Calculations on a Ge3≡Ge• dangling bond near the GeO₂/Ge(001) interface (1.5 Å into the Ge from interface 2, total charge 0, reaction: Ge• + HCl → Ge-Cl + H) with r2SCAN (remark: one path at one site in one model; the released atom ends up bonded, not free; an end point may not be fully relaxed; more than one step, with one saddle converged; the path dips below its start; the reactants have a lower arrangement; only H's modes are counted, with one too many at the saddle; not checked against measurements) yield a zero-point correction to the forward barrier (with hydrogen) of -0.067 eV, a zero-point correction to the forward barrier (with deuterium) of -0.047 eV, a zero-point correction to the reverse barrier (with hydrogen) of -0.065 eV, a zero-point correction to the reverse barrier (with deuterium) of -0.046 eV, a zero-point correction to the reaction energy (with hydrogen) of -0.002 eV and a zero-point correction to the reaction energy (with deuterium) of -0.001 eV.
Calculations on an N vacancy near the interface of pseudomorphic Al0.25Ga0.75N on GaN(0001) (4.2 Å into the GaN from interface 1, the Ga face, (0001), of GaN against Al0.25Ga0.75N, total charge +1, reaction: the N vacancy + H2 → 2 H on its cations) with r2SCAN (remark: one path at one site in one model; only H's modes are counted; not checked against measurements) yield a zero-point correction to the forward barrier (with hydrogen) of -0.096 eV, a zero-point correction to the forward barrier (with deuterium) of -0.068 eV, a zero-point correction to the reverse barrier (with hydrogen) of -0.032 eV, a zero-point correction to the reverse barrier (with deuterium) of -0.023 eV, a zero-point correction to the reaction energy (with hydrogen) of -0.064 eV and a zero-point correction to the reaction energy (with deuterium) of -0.045 eV.